Simulation summary

According to r²SCAN, a Si dangling bond (backed by three O) with added O near the interface of SiO2 on Si0.75Ge0.25(001) strained to Si (3.6 Å into the amorphous SiO2 from interface 2) (remark: one site in one model; the site was built around H, so may be tight; a lower structure may be missing; the passivant also bonds to other atoms; not checked against measurements) has a binding energy relative to an isolated O atom (positive if bound) with the Fermi level at the valence band maximum of Si0.75Ge0.25 of 5.97 eV, an E_bind(O) (isolated-atom reference, exothermic positive, EF at midgap of Si0.75Ge0.25) of 6.26 eV and a binding energy relative to an isolated O atom with the Fermi level at the conduction band minimum of Si0.75Ge0.25 (positive = bound) of 6.54 eV.

At the HISS level, an N vacancy with added O near the interface of Al2O3 on GaN(0001) (0.9 Å into the GaN from interface 2, the N face, (000-1), of GaN against Al2O3) (remark: one site in one model; not checked against measurements) shows a binding energy of O relative to a free O atom (positive if bound), charge state +1 before and after binding of 7.86 eV, a binding energy of O relative to a free O atom (positive if bound), charge state -1 before and after binding of 7.09 eV, an E_bind(O) (isolated-atom reference, exothermic positive, EF at midgap of GaN) of 7.86 eV and a binding energy relative to an isolated O atom with the Fermi level at the conduction band minimum of GaN (positive = bound) of 7.69 eV.